{"compound": "RbAg3Te2", "space_group": "C2/m", "system": "(001) facet, Rb-terminated, with Te beneath, from the bulk band edges", "method": "HSE06", "electron affinity χ [eV]": 1.9}
{"compound": "GdAlO3", "space_group": "R-3c", "system": "(10-14) surface, ending in O over GdAlO, from the bulk band edges", "method": "HSE06", "electron affinity χ [eV]": 1.3}
{"compound": "CdBeS2", "space_group": "I-42d", "system": "(110) facet, S-terminated, with CdBe beneath, from the bulk band edges", "method": "r2SCAN", "electron affinity χ [eV]": 3.4}
{"compound": "KCr5S8", "space_group": "C2/m", "system": "(010) facet, KCr5S8-terminated, with KCr5S8 beneath, from the bulk band edges", "method": "r2SCAN", "electron affinity χ [eV]": 4.3}
{"compound": "Ba2BiAlS5", "space_group": "Pnma", "system": "(100) facet, S-terminated, with Bi beneath, from the bulk band edges", "method": "HSE06", "electron affinity χ [eV]": 3.2}
{"compound": "Sr2Ti2As2OF2", "space_group": "I4/mmm", "system": "(101) surface, ending in TiO over Sr, from the bulk band edges", "method": "r2SCAN", "electron affinity χ [eV]": 2.0}
{"compound": "W3MoS8", "space_group": "P-6m2", "system": "(0001) facet, S-terminated, with W, S, S, W, S, S and W beneath, from the bulk band edges", "method": "r²SCAN+rVV10", "electron affinity χ [eV]": 4.4}
{"compound": "MgV3O7", "space_group": "Pnma", "system": "(110) surface, ending in O over V and 2 O, from the bulk band edges", "method": "r²SCAN+U", "electron affinity χ [eV]": 4.0}
{"compound": "U(P2S6)2", "space_group": "I41/a", "system": "(110) facet, terminated by half a layer of S, with half a layer of S, S, P, P, S, S, S, U, S, S, S, P, P, S and 2 S beneath, from the bulk band edges", "method": "r²SCAN+rVV10", "electron affinity χ [eV]": 5.3}
{"compound": "Zn2Si2As3P", "space_group": "C2", "system": "(110) facet, terminated by half a layer of Zn, with As beneath, from the bulk band edges", "method": "r2SCAN", "electron affinity χ [eV]": 3.9}
{"compound": "TiSn2O6", "space_group": "P42/mnm", "system": "(100) facet, terminated by 3 O, with TiSn2 beneath, from the bulk band edges", "method": "r2SCAN", "electron affinity χ [eV]": 5.8}
{"compound": "MgGa2SiN4", "space_group": "I-42m", "system": "(101) facet, terminated by half a layer of Mg, with N beneath, from the bulk band edges", "method": "HSE06", "electron affinity χ [eV]": 1.9}
{"compound": "LiCrSi2O6", "space_group": "P21/c", "system": "(100) facet, terminated by half a layer of O, with O, Si, Si, O, 2 O and LiCr beneath, from the bulk band edges", "method": "r²SCAN+U", "electron affinity χ [eV]": 3.7}
{"compound": "ZnBeSe2", "space_group": "Pna21", "system": "(010) facet, Se-terminated, with ZnBe, pattern: 1 of 2 that end so beneath, from the bulk band edges", "method": "r2SCAN", "electron affinity χ [eV]": 2.8}
{"compound": "MgHg2Cd2Te5", "space_group": "I-4m2", "system": "(1110) facet, MgHg2Cd2Te5-terminated, with MgHg2Cd2Te5 beneath, from the bulk band edges", "method": "HSE06", "electron affinity χ [eV]": 4.5}
{"compound": "MoSbOF9", "space_group": "P21/c", "system": "(001) surface, ending in half a plane of F over half a plane of F and O, from the bulk band edges", "method": "r²SCAN+rVV10", "electron affinity χ [eV]": 6.4}